First-principles data

Crystal	Symmetry	Case	Functional	Remark	Result
gaseous WCl5(NHMe)	-	name: pentachloro(methylamido)tungsten	binary-encounter-Bethe (BEB) theory on G0W0 levels//ωB97X-D3(BJ)	not checked against measurements	total electron-impact ionization cross section at 100 eV 26.9 Å²; total electron-impact ionization cross section at 200 eV 20.8 Å²; total electron-impact ionization cross section at 500 eV 12.0 Å²; total electron-impact ionization cross section at 1000 eV 7.21 Å²
non-crystalline Ga-Zn oxide of metal composition Ga:Zn = 2:1	-	Zn atom (bonded to 5 O; to 6 O without the defect; 3.55 Å from the defect) at interstitial H (charge +1; as a hydroxyl; nearest metals Ga at 2.4 Å, Ga at 2.5 Å, Zn at 2.5 Å, Ga at 2.6 Å and Ga at 3.4 Å)	r²SCAN	not checked against measurements; a learned potential made the glass; includes a lasting rearrangement of the glass; without the cell's charged background, about 0.2 eV higher per unit of positive charge; with the core hole its sign may differ	initial-state Zn 1s binding-energy shift (relative to its element's mean in the defect-free film) -0.50 eV; initial-state Zn 1s binding-energy shift (relative to the same atom without the defect) -0.10 eV
the reaction Mo(NH2)(CO)4* → Mo(NH)(CO)4* + H* on Mo/N-terminated β-Mo2N(001)	-	-	RPBE//rev-vdW-DF2	a ligand is bound by another atom than usual; the barrier may be far too high, as the path may not begin at the reactant's lowest pose	activation barrier from the adsorbed reactant 1.77 eV
wurtzite ZnS with Cd on 16.7% of the cation sites	-	stress-free, one quasi-random Zn40Cd8S48 cell	r2SCAN+rVV10	-	volume per cation site 40.44 Å³; c/a ratio 1.639; mean internal parameter u 0.3745
ZrN	Fm-3m	iron diffusing by the vacancy mechanism, substituting for N, as a complex with a vacant N site	r²SCAN	-	Bader charge of Fe (in the lowest state) -1.84 e; magnetic moment of Fe (in the lowest state) 0 μB; relaxation volume (in the lowest state) 10.5 Å³; shortest Fe-Zr distance (in the lowest state) 2.33 Å
Nb3 cluster on Rh(111)	-	minimum-energy configuration found, non-reacted with the surface	PBEsol	the same calculation in r2SCAN+rVV10 missed its lab check; the program warned about an electronic state	binding energy per atom against free atoms (positive if bound) 7.44 eV
rutile SnO2	-	bismuth on the tin site, spin magnetic moments of 1 and 0 μB in charge states 0 and -1, respectively	HISS	such values missed their lab check	relaxation energy (charge 0, from the geometry of charge -1) 0.93 eV; Huang Rhys factor (charge 0, from the geometry of charge -1) 15; effective phonon energy (charge 0, along the 0/-1 configuration coordinate) 55 meV; relaxation energy (charge -1, from the geometry of charge 0) 0.94 eV; Huang Rhys factor (charge -1, from the geometry of charge 0) 16; effective phonon energy (charge -1, along the 0/-1 configuration coordinate) 54 meV
amorphous Al2SiO5	-	reaction Al-O + HBr → Al-Br + H-O of one molecule with one Al-O bond, at one 1.75 Å bond picked as typical, with the attacked Al bonded to 4 O, and the leaving O to 3 Al at angles of 93° and 146° to the bond	r2SCAN+rVV10	this method missed its lab check on reaction energies; a learned potential made the glass; other bonds change too; the search is unsure in glasses with a metal; the molecule splits at another bond first	reaction energy (from the free gas and the empty glass, negative if favourable) 1.09 eV
polar orthorhombic ZrO2 (space group Pca2₁)	-	biaxial strain -1% in the (101) film plane, domain-wall-free switching through Pbcm with oxygen anions penetrating the cation planes	LDA	the same calculation in r2SCAN+rVV10 missed its lab check; real films switch at far lower fields	intrinsic coercive field from the path's steepest slope (forward) 13.8 MV/cm; intrinsic coercive field from the path's steepest slope (backward) 13.8 MV/cm
the reaction Ni(CO)4* → Ni(CO)3* + CO* on Ni/Si-terminated NiSi(111) precovered with 2.6 N(CH3)2 per nm²	-	1.16 nm² cell	r2SCAN+rVV10//rev-vdW-DF2	the same calculation in rev-vdW-DF2 missed its lab check on clean surfaces' barriers; the layer rearranges into a higher form than its reference, and a lower one may exist; it binds differently on the clean surface; the clean surface's value is doubtful	energy of the transition state less that on the clean surface, both relative to the gas 0.99 eV
2H-MoS2	-	rhenium-carbon pair (Re_Mo–C_S), 2H polytype, at the measured lattice, charge -1, Cs symmetry, atom: the defect's C, with 1 Re and 2 Mo as neighbours	r²SCAN	-	on-site force constant (stiffest axis, with all other atoms held) 16.9 eV/Å²; on-site force constant (middle axis, with all other atoms held) 15.1 eV/Å²; on-site force constant (softest axis, with all other atoms held) 14.0 eV/Å²
monoclinic HfO2	P21/c	Si on Hf's site next to interstitial Cu, charge +3, atom: O with 1 Cu at 1.82 Å, 1 Si at 1.86 Å and 2 Hf at 2.43 to 2.52 Å, 1.8 Å from the defect	PBEsol ΔSCF on r2SCAN geometries	such values missed their lab check; less sure, as charge may have moved towards the hole	core-level O 1s binding-energy shift (relative to the same site in the perfect crystal) 1.60 eV; core-level O 1s binding-energy shift (relative to the mean over O's sites in the perfect crystal) 1.36 eV
cluster of 5 Pd atoms on adsorbate-free Si(100) in the p(2×2) buckled-dimer reconstruction	-	minimum-energy configuration found, non-reacted with the surface	r2SCAN+rVV10	this method missed its lab check; rests on an intact structure that is metastable against reacting with the surface; this method wrongly makes the bulk metal magnetic; the flat form isn't level	energy per atom relative to the bulk metal -0.10 eV
Al3Ir	P63/mmc	cleavage along the (11-20) plane, Na3As-type, cleaved between atomic planes spaced 2.13 Å apart, both surfaces Ir/Al-terminated	r²SCAN	-	traction (at a rigid opening of 1.05 Å) 16.8 GPa; traction (at a rigid opening of 1.4 Å) 8.98 GPa; traction (at a rigid opening of 1.9 Å) 3.94 GPa; traction (at a rigid opening of 2.6 Å) 1.52 GPa; traction (at a rigid opening of 3.6 Å) 0.45 GPa
non-crystalline Ga-Zn oxide of metal composition Ga:Zn = 5:1	-	O atom (bonded to 3 Ga at 1.87 to 1.92 Å) (the higher in coupling of 2 such), undefected host, quenched structure no. 5	HSE06 on r2SCAN geometries	such values missed their lab check; a learned potential made the glass	quadrupole coupling C_Q of ¹⁷O 5.37 MHz
AlGa3P4	P-43m	lead on the aluminum site, ordered alloy	HSE06	spin-orbit coupling matters here, and is left out; a charge may not be stable; this method missed its lab check	transition level above valence band (0/-1) 2.21 eV; transition level below conduction band (0/-1) 0.07 eV